Computed values

Compound  Space group  Case  Functional  Mean outward relaxation of the nearest neighbours around the defect [Å]  Maximum host-atom displacement [Å]
Ba2MgAg3Sn4  P-4m2  neutral Mg-on-Ag antisite (5-fold site), 30-atom cell  r2SCAN  0.089  0.123
Hg2Zn5Te7  I-4m2  neutral zinc vacancy (VZn) (site 1 of 3), 28-atom cell  r2SCAN  -0.144  0.191
ordered Hf0.25Zr0.75S1.75Se0.25  P3m1  neutral zirconium vacancy (VZr) (site 1 of 3), 36-atom cell  r2SCAN+D3(BJ)  -0.241  1.031
Mg2Cd4ZnSe7  R3m  neutral cadmium vacancy (VCd) (site 2 of 4), 42-atom cell  r2SCAN  -0.177  0.211
Pd2AuSn  P4/mmm  neutral Au vacancy, 32-atom cell  r2SCAN  -0.052  0.107
Na4NiTeO6  P-1  neutral sodium vacancy (VNa) (site 5 of 5), 48-atom cell  HSE06  0.085  0.409
Sr2CaPbTe4  P2/m  neutral tellurium vacancy (VTe) (next to 1 Ca, 2 Pb and 3 Sr), 32-atom cell  r2SCAN  -0.074  0.484
In2AlAsSb2  Pm  neutral In vacancy (site 1 of 4), 24-atom cell  r2SCAN  -0.374  0.414
Co6GaAl5  Cmmm  neutral Co vacancy (next to 6 Al and 2 Ga), 36-atom cell  r2SCAN  -0.078  0.112
Li9NS3  Pm-3m  neutral nitrogen on the sulfur site (NS), 52-atom cell  HSE06  -0.096  0.256
Pd3Au7  C2/m  neutral palladium vacancy (VPd) (next to 10 Au and 2 Pd), 30-atom cell  r2SCAN  -0.032  0.053
TiNiAl2  P4/mmm  neutral aluminum vacancy (VAl), 32-atom cell  r2SCAN  -0.041  0.044